{"formula": "Nb2SrCa2BaO9", "sg": "P-3m1, #164", "xc": "AM05", "remark": "doubtful: the cell and its end members may not have kept one structure", "energy of mixing from Ba3SrNb2O9 and Ca3SrNb2O9 in the P-3m1 structure [meV/atom]": -5.847}
{"formula": "Nb2SrCaBa2O9", "sg": "P-3m1, #164", "xc": "GGA-PBEsol", "remark": "doubtful: the cell and its end members may not have kept one structure", "energy of mixing from Ba3SrNb2O9 and Ca3SrNb2O9 in the P-3m1 structure [meV/atom]": 21.85}